Crystal; System; Functional; Remark; Result
SiO2(101) surface (α-cristobalite) bearing 4.9 OH/nm² as single silanols; "reaction O-Fe(iPr-amd)* + H2O + H2O → O-Fe(OH)* + HiPr-amd + H2O (co-reactant's ligand exchange; following O-H* + Fe(iPr-amd)2 → O-Fe(iPr-amd)* + HiPr-amd; the grafted Fe is bonded to one O and one OH of the surface; iPr-amd = N,N'-diisopropylacetamidinato), in-plane supercell area 1.63 nm²"; rev-vdW-DF2//r2SCAN+rVV10; r2SCAN+rVV10 missed its lab check on barriers; "forward reaction barrier from the adsorbed state 0.22 eV; apparent activation energy (TS relative to the separated reactants) -1.02 eV; reverse reaction barrier relative to the adsorbed product state 0.32 eV; overall energy barrier including desorption (largest rise from any state to a later one) 1.91 eV"
clean monoclinic HfO2(001) surface; "etch step *HfCl + HCl(g) → *HfCl-Cl + H (on 1 O), where Cl is shared with Hf (HCl splitting its H-Cl bond; once the site has reacted with 1 HCl), 1.06 nm² slab cell"; HSE06-D3(BJ)//r2SCAN+rVV10; "not checked against measurements; the surface is metastable, as it has a lower form"; "intrinsic barrier from the adsorbed state 0.09 eV; energy of the transition state relative to the isolated reactants -0.21 eV; reverse barrier 0.91 eV; overall barrier (largest rise from any state to a later one) 0.09 eV"
dimer-reconstructed Si(100)-(2×1) surface with each dimer atom capped by one Cl; "etch step (*Si)2SnCl2 + Cl(g) → (*Si)SnCl3 + *Si• (Cl• breaking the Sn-Si back bond, from the Sn side; once the site has reacted with 1 Cl2; Sn in place of the reacting Si atom), 1.18 nm² slab cell"; RPBE//r2SCAN+rVV10; "r2SCAN+rVV10 missed its lab check on barriers; a structure isn't fully relaxed; includes the strain of a crowded layer; its electronic state is in doubt; semilocal DFT tends to lower or remove radicals' barriers"; "intrinsic barrier from the adsorbed state 0.21 eV; reverse barrier 1.10 eV; overall barrier (largest rise from any state to a later one) 0.21 eV"
β-Si3N4(0001) with 6.0 Si-H and 6.0 NH per nm²; etch step (*N)2(*NH)SiH + HF(g) → (*N)2(*NH)SiF + H2(g) (HF replacing H), 1.50 nm² cell; RPBE//r2SCAN+rVV10; r2SCAN+rVV10 missed its lab check on barriers; "ΔE‡ relative to the adsorbed reactants 1.55 eV; E(TS) − E(separated reactants) 1.41 eV; activation energy of the reverse reaction starting from the adsorbed products 2.70 eV"
hydroxylated monoclinic ZrO2(-111), with 4.5 bridging OH per nm²; reaction O-H* + AlMe2(OiPr) → O-AlMe(OiPr)* + CH4 (first ligand exchange), 1.33 nm² cell; RPBE//r2SCAN+rVV10; r2SCAN+rVV10 missed its lab check on barriers; "barrier height ΔE‡ referenced to the adsorbed reactant state 0.57 eV; ΔE‡ relative to separated reactants -0.40 eV; reverse barrier height measured from the adsorbed product state 2.11 eV"
Ge(110) with one H bonded to every outermost Ge atom; "etch step Br2(g) → Br (on a further H) + Br (on the site's own Ge and its neighbour Ge), with the surface's Ge-Ge (the named bond) and Ge-Ge and Ge-H parted, which frees HBr (the first reaction of Br2 near the Ge-Ge back bond of (*Ge)(*GeH)GeBr2; once the site has reacted with 1 HBr), 1.36 nm² slab cell"; rev-vdW-DF2//r2SCAN+rVV10; "r2SCAN+rVV10 missed its lab check on barriers; a lower path may exist; another bond may react more easily"; "intrinsic barrier from the adsorbed state 0.37 eV; energy of the transition state relative to the isolated reactants -0.13 eV; reverse barrier 1.02 eV"
F/Si0.5Ge0.5(100)-(2×1) at a coverage of one F on each dimer atom; etch step (*Ge)(*Si)(*SiF)GeF + H(g) → (*Si)(*SiF)GeHF + *Ge• (H• breaking the Ge-Ge back bond), at a site with one Ge that starts bonded to F at 1.75, Si at 2.40, Si at 2.47 and Ge at 2.43 Å, whose 2.43 Å bond breaks, 1.22 nm² cell; r2SCAN+rVV10; "this method missed its lab check on barriers; for an etchant aimed at that atom, though a free one may go elsewhere; no saddle was found; one random arrangement of the alloy; semilocal DFT tends to lower or remove radicals' barriers"; energy barrier measured from the path's initial state 0.00 eV
α-AlF3(01-12) with a single AlF3 ad-unit; ligand transfer F* + Al(NMe2)3 → NMe2* + AlF(NMe2)2, which hands NMe2 to the added Al atom (originally bonded to 5 F), 1.92 nm² slab cell; ωB97M-V//r2SCAN+rVV10; "r2SCAN+rVV10 missed its lab check on barriers; a lower path may exist; no saddle was found; the barrier may be largely the molecule's release from another site; the product has a lower form"; intrinsic barrier from the adsorbed state 2.88 eV